{"compound": "ordered TlSe₀.₅S₀.₅", "space_group": "Ima2", "method": "DFT-r2SCAN", "V/N [Å3/atom]": 28}
{"compound": "B2 iron rhodium (110) surface", "space_group": "Pm3̄m", "system": "6.3 Å thick film", "method": "DFT-r2SCAN", "net magnetic moment μ [Bohr magnetons per atom]": 2.2}
{"compound": "L12 AgAu₃", "method": "RPBE", "electronic DOS in a window of about ±0.4 eV centered on the Fermi energy [states/eV per atom]": 0.289, "Voigt–Reuss–Hill shear modulus [GPa]": 20.78, "E_VRH [GPa]": 58.33, "ΔE_mix vs. Fm3̄m Au and Fm3̄m Ag [meV per atom]": -43.02}
{"compound": "OsFe3C4", "space_group": "R3", "method": "DFT (LDA)", "unit-cell edge length a [Å]": 5.848, "lattice constant c [Å]": 6.953, "density [g/cm3]": 9.818, "mean distance to the closest neighbouring atom [Å]": 1.875, "mean nearest-neighbour (NN) distance of osmium for a coordination number of 4 [Å]": 2.001}
{"compound": "TiTaAl₆", "space_group": "Cmmm", "system": "biaxially strained by +1.5% in the (001) plane (tetragonal {110})", "method": "DFT-r2SCAN", "electronic DOS in a window of about ±0.4 eV centered on the Fermi energy [states/eV per atom]": 0.289}
{"compound": "Y2ScAlO6", "space_group": "P-6m2", "system": "(11-20) surface, 7.0 Å film", "method": "DFT-PBEsol", "mean distance to the closest neighbouring atom [Å]": 1.963, "film thickness t from the outermost nuclear positions [Å]": 5.414, "minimum atomic pair distance r_min [Å]": 1.770}
{"compound": "ZnSiN₂ (zinc silicon nitride)", "space_group": "P3m1", "system": "(112̄0) surface plane, 4.6 Å thick film", "method": "DFT-PBE", "ionisation energy [eV]": 5.6}
{"compound": "MgCd2Te3", "space_group": "Imm2", "system": "(010) surface, 6.9 Å film", "method": "r²SCAN+rVV10", "EA [eV]": 3.6}
{"compound": "NaLi₂Sb", "space_group": "P6₃mc", "method": "DFT (LDA)", "reciprocal of the direction-averaged inverse hole effective mass [m₀]": 0.411, "ω_max(Γ) of the simulation cell [cm-1]": 363.5, "mixing energy relative to Na₃Sb and Li₃Sb in the P63/mmc structure [meV per atom]": 26.22, "Voigt–Reuss–Hill shear modulus [GPa]": 20.05, "E_VRH [GPa]": 48.64, "Poisson's ratio (Hill)": 0.213}
{"compound": "ordered Sn₀.₁₂₅Si₀.₃₇₅Ge₀.₅", "space_group": "P3m1", "system": "neutral point defect Vac(Ge) (site 4 of 4), 32-atom supercell, elemental reference states", "method": "DFT-PBEsol", "remark": "doubtful: it includes the strain energy of another functional's geometry", "ΔEf [eV]": 3.0}
{"compound": "willemite-II Si3N4", "space_group": "I-43d", "system": "Bi substituting for Si, 1 in 12", "method": "DFT-PBE", "remark": "doubtful: it includes the strain energy of another functional's geometry", "substitution energy [eV]": 6.7}
{"compound": "1T-vanadium ditelluride", "space_group": "P3̄m1", "method": "PBE+D3(BJ)", "unit-cell edge length a [Å]": 3.575, "lattice constant c [Å]": 6.349, "density [g/cm3]": 7.234, "mean distance to the closest neighbouring atom [Å]": 2.676, "average layer-to-layer distance [Å]": 6.349, "experiment": "a = 3.689, c = 6.405 Å (CdI2 type)"}
{"compound": "Hf₂Si₃C₅", "space_group": "P3m1", "system": "point defect B(C) (site 5 of 5), 1-in-15 replacement", "method": "DFT-PBEsol", "net spin magnetisation per cell [μ_B]": 0.938, "largest on-site spin moment [μ_B]": 0.054}
{"compound": "HfGeO₄ (hafnium germanate)", "space_group": "Cmmm", "system": "point defect Ga(Ge), 1-in-4 replacement", "method": "DFT-r2SCAN", "remark": "doubtful: it includes the strain energy of another functional's geometry", "substitution energy [eV]": 1.2}
{"compound": "akimotoite (magnesium metasilicate)", "space_group": "R3̄", "system": "(0001) surface plane, 4.6 Å thick film", "method": "DFT-PBE", "EA [eV]": 1.3}
{"compound": "RhPt (101̄0) surface", "space_group": "R3̄m", "system": "6.3 Å thick film", "method": "DFT-PBE", "remark": "doubtful: it includes the strain energy of another functional's geometry", "surface energy γ [J/m2]": 1.9}
{"compound": "Cu₂Bi₂Al₂S₃Cl₈", "space_group": "P6₃/m", "system": "sheet, 2-layer stack", "method": "vdW-DF-C09", "theoretical minimum direct energy gap [eV]": 1.347}
{"compound": "CsKAgInCl6", "space_group": "F-43m", "method": "DFT-PBEsol", "remark": "doubtful: the cell and its end members may not have kept one structure", "mixing energy relative to Cs₂AgInCl₆ and K₂AgInCl₆ in the Fm3̄m structure [meV per atom]": 0.809}
{"compound": "MnFe₂Co (110) surface", "space_group": "P4mm", "system": "6.0 Å thick film", "method": "DFT-PBE", "mean distance to the closest neighbouring atom [Å]": 2.415, "film thickness t from the outermost nuclear positions [Å]": 4.238, "minimum atomic pair distance r_min [Å]": 2.373}
{"compound": "Ni2GeSi", "space_group": "Pmn21", "method": "DFT (LDA)", "remark": "doubtful: it includes the strain energy of another functional's geometry", "ΔEf [eV/atom]": -0.4}
{"compound": "W₂MoS₄Se₂", "system": "sheet", "method": "AM05", "ionisation energy [eV]": 5.6}
{"compound": "α-tungsten trioxide", "space_group": "P4/nmm", "system": "point defect Mo(W), 1-in-8 doping, with -1% equibiaxial strain parallel to (001)", "method": "DFT-PBEsol", "unit-cell edge length a [Å]": 5.284, "lattice constant c [Å]": 3.963, "average distance from the impurity site to the 5 nearest atoms [Å]": 1.850, "relative change in mean atomic volume [%]": 0.151}
{"compound": "Hf₂TiSiO₈", "space_group": "I4̄m2", "method": "DFT-PBEsol", "remark": "doubtful: it includes the strain energy of another functional's geometry", "mixing energy relative to HfSiO₄ and HfTiO₄ in the I41/amd structure [meV per atom]": 8.456}
{"compound": "alpha-alumina (0001) surface", "system": "8.7 Å thick film", "method": "DFT-PBE", "mean distance to the closest neighbouring atom [Å]": 1.807, "film thickness t from the outermost nuclear positions [Å]": 6.758, "minimum atomic pair distance r_min [Å]": 1.704}